Simulation summary

Compound	Symmetry	Method	Theoretical band gap [eV]
C<sub>22</sub>H<sub>16</sub>Cd<sub>3</sub>N<sub>30</sub>S<sub>6</sub>	P-1	HSE06 hybrid DFT	4.56